Calculated properties

Q: What does DFT-PBEsol give for Ba₃Ti₂Te₆ [I4/mmm] (remark: without LO-TO splitting)?
A: The ω_max(Γ) is 254 cm⁻¹.

Task: estimate the DFT-r2SCAN result for HfPd4Au [F-43m].
Answer: cell volume per atom 16 Å³ per atom

Q: What does RS-DDH give for Mg₂SnO₄ (magnesium orthostannate) [Cmc2₁] (pressurized to 5 GPa)?
A: The computed lowest direct bandgap is 5.737 eV.

Q: What does DFT-HSE06 give for Pd4Ga [Cmmm] (on the lattice of Pd4Si)?
A: The lowest optical phonon frequency at Γ (imaginary shown as negative) is 113.7 cm⁻¹.

Task: estimate the DFT-r2SCAN result for YNiRh [P6̄m2].
Answer: incompressibility 123 GPa

Q: What does DFT-r2SCAN give for TaNb₂Hg₆In₃ [Cmmm] (at the lattice parameters of TaNb₂Au₆In₃)?
A: The density of states N(E) averaged over approximately E_F ± 0.4 eV is 0.597 states/eV per atom.

Task: estimate the DFT (LDA) result for Hf2TaIrO8 [Cmm2] (remark: doubtful: it includes the strain energy of another functional's geometry).
Answer: ΔH_f -3.0 eV per atom

Task: estimate the PET-OMat-S (machine-learned potential) result for PdFe₈ [I4/mmm].
Answer: ΔH_f 0.0 eV per atom

Task: estimate the DFT-PBEsol result for Cd₃MgSeTe₃ [R3m] (remark: doubtful).
Answer: isotropic average of the lattice thermal conductivity tensor at room temperature 3.591 W/(m·K), κ_ph(300 K) perpendicular to the c axis 3.929 W/(m·K), phonon thermal conductivity along the c-axis at room temperature 2.914 W/(m·K) and average lattice thermal conductivity of the isotopically pure crystal at room temperature 3.638 W/(m·K)

Q: What does DFT-PBEsol give for Fr₄SeS₅ [Cm]?
A: The ΔH_f is -0.8 eV per atom.

Q: What does DFT-r2SCAN give for Pd₂P₄S₁₁O [P2]?
A: The ΔH_f is -0.4 eV per atom.

Q: What does PET-OMat-S (machine-learned potential) give for Ga₃NPAs [P3m1]?
A: The C44 is 40.32 GPa, the Poisson's ratio (Voigt–Reuss–Hill average) is 0.268, the estimated Vickers hardness (empirical correlation) is 6.546 GPa, the longitudinal wave velocity of the polycrystalline aggregate is 5.291 km s⁻¹, the polycrystalline shear wave velocity is 2.978 km s⁻¹ and the Debye characteristic temperature from elastic data is 372.1 K.